First-principles data

Ru deposition reaction Ru(CH2CHCHCH2)(CO)3(g) + 3/4 CH3CH2OH(g) → Ru(s) + 1/4 CH2CHCHCH2(g) + 3/4 CH3CHO(g) + 3 CH2CO(g) | optB88-vdW//rev-vdW-DF2 (remark: this method missed its lab check, putting depositions too far uphill) | electronic contribution to the reaction energy 3.23 eV | Δ_rG at 200 °C, p_i = 1 bar for every gas 1.17 eV | Δ_rG at 300 °C, p_i = 1 bar for every gas 0.80 eV | Δ_rG at 400 °C, p_i = 1 bar for every gas 0.43 eV
the reaction Co(EtCp)2(g) + 3 AlH(CH3)2(g) → CoAl(s) + 2 Al(CH3)3(g) + 7/2 CH2CHCCH(g) + 7/2 H2(g) | RPBE//rev-vdW-DF2 (remark: this method missed its lab check, putting depositions too far uphill) | electronic contribution to the reaction energy 6.01 eV | Δ_rG at 200 °C, p_i = 1 bar for every gas 1.65 eV | Δ_rG at 300 °C, p_i = 1 bar for every gas 0.88 eV | Δ_rG at 400 °C, p_i = 1 bar for every gas 0.10 eV
reaction 16/3 RuAl(s) + Ru(Me-amd)2(CO)2(g) → 2/3 Al2O3(s) + 4 AlN(s) + 19/3 Ru(s) + 11/2 C(s) + 9/2 CH4(g), Me-amd: N,N'-dimethylacetamidinate | rev-vdW-DF2 (remark: this method missed its lab check, putting depositions too far uphill) | electronic contribution to the reaction energy -15.93 eV | Δ_rG at 200 °C, p_i = 1 bar for every gas -17.17 eV | Δ_rG at 300 °C, p_i = 1 bar for every gas -17.35 eV | Δ_rG at 400 °C, p_i = 1 bar for every gas -17.51 eV
reaction Ta((CH3)3CN)(N(CH3)2)3(g) + 9/2 [AlH(CH3)2]2(g) → Al3Ta(s) + 6 Al(CH3)3(g) + (CH3)3CNH2(g) + 3 CH3NCH2(g) + 5 H2(g) | rev-vdW-DF2 (remark: this method missed its lab check, putting depositions too far uphill) | electronic contribution to the reaction energy 5.80 eV | Δ_rG at 200 °C, p_i = 1 bar for every gas -1.36 eV | Δ_rG at 300 °C, p_i = 1 bar for every gas -2.70 eV | Δ_rG at 400 °C, p_i = 1 bar for every gas -4.05 eV
the reaction Ir(acac)(CO)2(g) + 2 AlI3(g) → IrAl(s) + Al(acac)I2(g) + 2 CO(g) + 2 I2(g), acac: acetylacetonate | RPBE//rev-vdW-DF2 (remark: this method missed its lab check, putting depositions too far uphill) | electronic contribution to the reaction energy 1.24 eV | Δ_rG at 200 °C, p_i = 1 bar for every gas 0.03 eV | Δ_rG at 300 °C, p_i = 1 bar for every gas -0.20 eV | Δ_rG at 400 °C, p_i = 1 bar for every gas -0.43 eV
reaction Mo((CH3)3CN)2(N(CH3)2)2(g) + 6 SiH2Cl2(g) → MoSi2(s) + 2 CH3C(CH2)CH3(g) + 4 SiHCl3(g) + 2 CH3NCH2(g) + 6 H2(g) + N2(g) | rev-vdW-DF2 (remark: this method missed its lab check, putting depositions too far uphill) | electronic contribution to the reaction energy 2.02 eV | Δ_rG at 200 °C, p_i = 1 bar for every gas -3.76 eV | Δ_rG at 300 °C, p_i = 1 bar for every gas -4.77 eV | Δ_rG at 400 °C, p_i = 1 bar for every gas -5.80 eV
the reaction Ti(C6H6)2(g) + 2 SiH4(g) → TiSi2(s) + 2 C6H6(g) + 4 H2(g) | optB88-vdW//rev-vdW-DF2 (remark: this method missed its lab check, putting depositions too far uphill) | electronic contribution to the reaction energy -1.65 eV | Δ_rG at 200 °C, p_i = 1 bar for every gas -3.32 eV | Δ_rG at 300 °C, p_i = 1 bar for every gas -3.65 eV | Δ_rG at 400 °C, p_i = 1 bar for every gas -3.99 eV
reaction 3 MoBr4(g) + 7/2 SiH2I2(g) → Mo3Si(s) + 5/2 SiBr2(g) + 7 HBr(g) + 7 I(g) | rev-vdW-DF2 (remark: this method missed its lab check, putting depositions too far uphill) | electronic contribution to the reaction energy 13.03 eV | Δ_rG at 200 °C, p_i = 1 bar for every gas 7.55 eV | Δ_rG at 300 °C, p_i = 1 bar for every gas 6.45 eV | Δ_rG at 400 °C, p_i = 1 bar for every gas 5.37 eV